bare p(2x2) Ge(100) slab with buckled Ge–Ge dimers, band of the rock of CH3 bonded to N (the 2nd highest in wavenumber of 3 such; 4 modes per cell) at the reacting site after the step Hf(NMe2)4 → Hf(NMe2)3* + NMe2*, 1.3 nm² per periodic cell by r²SCAN+rVV10 (remark: the product may have lower forms) => lowest harmonic frequency in the band 1138 1/cm, highest harmonic normal-mode frequency within the band 1166 1/cm, harmonic infrared absorption frequency for surface-normal polarisation 1143 1/cm, IR frequency in the harmonic approximation, with the E-field along the surface 1150 1/cm
α-cristobalite SiO2(101) with 4.9 single silanols per nm², band of the antisymmetric C-H stretch of CH2 bonded to two C (mixed with the C-H stretch of CH bonded to two C and Ir; 3 modes per cell) at the reacting site after the step O-H* + Ir(EtCp)(cod) → O-Ir(cod)* + EtCpH (cod = 1,5-cyclooctadiene), 1.6 nm² cell by r²SCAN+rVV10 (remark: such values missed their lab check in r2SCAN+rVV10; the product may have lower forms) => lowest harmonic frequency in the band 3043 1/cm, highest harmonic normal-mode frequency within the band 3076 1/cm, harmonic infrared absorption frequency for surface-normal polarisation 3066 1/cm, IR frequency in the harmonic approximation, with the E-field along the surface 3075 1/cm